Calculations on cubic RbKO (P-43m) with DD-r2SCANH with spin-orbit coupling yield a calculated bandgap energy of 4.3 eV. Calculations on cubic Cs2NaEuBr6 (Fm-3m) with PBE yield a net magnetization of 0.6 Bohr magnetons per atom. Calculations on monoclinic FeOsO4 (P2/c) with r2SCAN+U yield a volumetric mass density of 7.18 g cm⁻³ and a ΔE vs. competing phases of 88 meV/atom. With PBE, we obtain for cubic Ni2GeO4 (Fd-3m) a volumetric mass density of 5.87 g cm⁻³, a ΔE vs. competing phases of 81 meV/atom and an atomization energy per atom of 4.76 eV atom⁻¹. With HSE06, we obtain for tetragonal LiMnP (P4/nmm) a calculated bandgap energy of 1.3 eV. With r²SCAN, we obtain for tetragonal Cu3NiS4 (I-42m) a heat of formation of -0.3 eV atom⁻¹. With r²SCAN, we obtain for AgHgVO4 (Pc) a volumetric mass density of 5.74 g cm⁻³ and an atomization energy per atom of 4.16 eV atom⁻¹. With r²SCAN, we obtain for YCrP (P4/nmm) a heat of formation of -1.0 eV atom⁻¹.